Computed values

Compound, Case, Theory, Remark, Energy change on moving the solute from its most stable bulk Cu site to the most stable segregation site (negative if bound) [eV]
Al at the Σ5 (210)[001] symmetric tilt grain boundary in fcc Cu, number of solute atoms per unit GB area = 1.17 nm⁻², DFT-r2SCAN, this method missed its lab check, -0.16